First-principles data

| Formula | Method | Remark | lg(k<sub>f</sub>/s⁻¹) at 200 °C, site-normalised, unit coverages | lg(k<sub>f</sub>/s⁻¹) at 300 °C, site-normalised, unit coverages | lg(k<sub>f</sub>/s⁻¹) at 400 °C, site-normalised, unit coverages | log10 of the reverse rate constant in s⁻¹ at 300 °C, per site at unit coverages |
|---|---|---|---|---|---|---|
| surface reaction TiBr<sub>4</sub>(ads) + AlH<sub>2</sub>(ads) → AlH<sub>2</sub>Br(ads) + TiBr<sub>3</sub>(ads) on Al-terminated Al<sub>3</sub>Ti(110) | harmonic transition-state theory on rev-vdW-DF2 | this method missed its lab check on barriers; the program warned about an electronic state | 10.4 | 10.8 | 11.1 | 10.2 |